| crystal | space group | theory | Debye temperature from elastic constants [K] |
|---|---|---|---|
| MgTaRh₂ | P4/mmm, no. 123 | PBEsol | 304.4 |
| Ta₅Cr | Cmmm, no. 65 | PBEsol | 245.8 |
| Ni2Al | Pnma | PBEsol | 480.6 |
| Mn₈Co₃NiAl₄ | P4̄3m, no. 215 | PET-OMat-S (machine-learned potential) | 532.2 |